With r²SCAN+rVV10, we obtain for the band of the antisymmetric N-H stretch of NH2 bonded to N and Ru (one mode per cell) at the reacting site after the step O-Ru(EtCp)* + N2H4 → O-Ru(NHNH2)* + EtCpH (earlier: Ru(EtCp)(dmpd) binds at O-H and loses dmpd as Hdmpd; dmpd = 2,4-dimethylpentadienyl) on α-cristobalite SiO2(101) with a single-silanol density of 4.9 nm⁻² (slab model with a cell area of 1.6 nm²) (remark: not checked against measurements; the product may have lower forms) an infrared intensity per cell for polarization perpendicular to the surface of 11 km/mol.
Calculations on the band of the rock of CH3 bonded to N (the lower in wavenumber of 2 such; 2 modes per cell) at the reacting site before the step N-Hf(NH2)(NEtMe)2* + NH3 → N-Hf(NH2)2(NEtMe)* + HNEtMe (earlier: Hf(NEtMe)4 binds at N-H and loses NEtMe as HNEtMe, then NH3 replaces the grafted group's NEtMe with NH2, releasing HNEtMe) on β-phase Si3N4 (0001) surface with areal densities of 6.0 NH2/nm² and 6.0 NH/nm² (slab model with a cell area of 1.5 nm²) with PBEsol (remark: not checked against measurements) yield an infrared intensity per cell for polarization perpendicular to the surface of 1.2 km/mol.